Simulation summary

PBE run on monoclinic ordered Hf0.5Ti0.5Ge0.5Si1.5 (100) surface in C2, slab thickness = 8.7 Å finished: average nearest-neighbor distance ⟨dNN⟩ = 2.564 Å, extent of the slab's atomic coordinates along the surface normal = 6.601 Å, shortest interatomic distance = 2.418 Å
PBE run on MgZnO2 in Pmn21, (100) surface, 9.9 Å film finished: average nearest-neighbor distance ⟨dNN⟩ = 1.948 Å, extent of the slab's atomic coordinates along the surface normal = 8.288 Å, shortest interatomic distance = 1.892 Å
PBEsol run on monoclinic ordered TiSi0.5Ge1.5 (100) surface in C2, slab thickness = 8.6 Å finished: average nearest-neighbor distance ⟨dNN⟩ = 2.566 Å, extent of the slab's atomic coordinates along the surface normal = 6.764 Å, shortest interatomic distance = 2.517 Å
PBEsol run on hexagonal IrMn3 (0001) surface in P6_3/mmc, slab thickness = 8.0 Å (remark: doubtful) finished: average nearest-neighbor distance ⟨dNN⟩ = 2.362 Å, extent of the slab's atomic coordinates along the surface normal = 5.998 Å, shortest interatomic distance = 2.321 Å